{"compound": "MoGeSi", "space_group": "I4mm", "system": "(110) surface, 11.5 Å film", "method": "optB88-vdW", "WF [eV]": 4.47}
{"compound": "Ca2MgPbGe2", "space_group": "P-4m2", "method": "PBE", "density [g/cc]": 4.442, "mean nearest-neighbour distance [Å]": 3.008, "avg. distance from Mg to its 4 NNs [Å]": 2.966, "avg. distance from Pb to its 4 NNs [Å]": 3.090}
{"compound": "hexagonal lanthanum(III) oxide(101̄1)", "system": "8.9 Å thick film", "method": "PBE+D3", "remark": "doubtful: it includes the strain energy of another functional's geometry", "E_surf [J/m2]": 1.42}
{"compound": "hexagonal lanthanum oxysulphide", "space_group": "#164", "system": "neutral hydrogen interstitial (Hᵢ), 30-atom supercell", "method": "PBEsol", "remark": "doubtful", "largest on-site spin moment [μ_B]": 0.466}
{"compound": "HfSnO4", "space_group": "P-421m", "method": "PBEsol+U", "computed width of the largest electronic gap close to EF [eV]": 2.544, "computed E_LUMO − E_HOMO [eV]": 2.544}
{"compound": "HfZrTiN3", "space_group": "P3m1", "system": "S substituting for N (next to 3 Hf and 3 Zr), 8.33% S", "method": "AM05", "electronic density of states near the Fermi level (within about 0.4 eV) [states/eV per atom]": 0.365}
{"compound": "fcc elemental ruthenium", "method": "PBE+SOC", "electronic density of states near the Fermi level (within about 0.2 eV) [states/eV per atom]": 1.022, "average electron speed at the Fermi level [10⁵ m/s]": 7.066}
{"compound": "tetradymite-type Sb₂SeTe₂", "space_group": "#166", "system": "atomically thin sheet, thickness of 3 layers", "method": "HSE06", "E_vac − E_VBM [eV]": 4.76}
{"compound": "titanium(IV) oxide(0 1 0)", "space_group": "#62", "system": "7.5 Å thick film", "method": "PBE", "E_surf [J/m2]": 0.35, "expt.": "TiO2 (rutile, P42/mnm): mean surface energy 2.2 J/m² (anhydrous surface)"}
{"compound": "ZrSc₅GaTe₂ (zirconium scandium gallium telluride)", "space_group": "#38", "method": "PBEsol", "volume per atom [A^3/atom]": 21.7}
{"compound": "ordered Cd₀.₂₅Zn₀.₇₅O(112̄0)", "space_group": "#156", "system": "4.9 Å thick film", "method": "PBEsol", "E_vac − E_CBM [eV]": 4.63}
{"compound": "Al₃InGa₂P₃As₃", "space_group": "#8", "system": "sulfur substitutional on phosphorus (SP) (site 1 of 2), 1 in every 9 substituted", "method": "PET-OMAD-S+D3(BJ) (machine-learned potential)", "substitutional energy [eV]": -0.74}
{"compound": "Pb₂Sc₂Se₅ (lead scandium selenide)", "space_group": "#164", "system": "phosphorus substitutional on selenium (PSe) (next to 3 Sc), 1 in every 20 substituted", "method": "rev-vdW-DF2", "unit-cell parameter a [Å]": 4.056, "cell length c [Å]": 16.62, "average distance from the impurity site to the 3 nearest atoms [Å]": 2.566, "relative change in mean atomic volume [%]": -0.561}
{"compound": "Si2Te3S", "space_group": "C2", "method": "SevenNet-l3i5 (machine-learned potential)", "S-wave velocity of the polycrystalline material [km s⁻¹]": 1.576, "Debye temperature from elastic constants [K]": 162.4}
{"compound": "CuAlH4", "space_group": "Cmmm", "system": "(100) surface, 11.8 Å film", "method": "PBE+D3(BJ)", "electronic density of states near the Fermi level (within about 0.2 eV) [states/eV per atom]": 0.062}
{"compound": "B20 rhodium monogermanide", "space_group": "#198", "system": "arsenic substitutional on germanium (AsGe), 1 in every 16 substituted", "method": "PET-MAD-S 1.6 (machine-learned potential)", "substitutional energy [eV]": 0.39}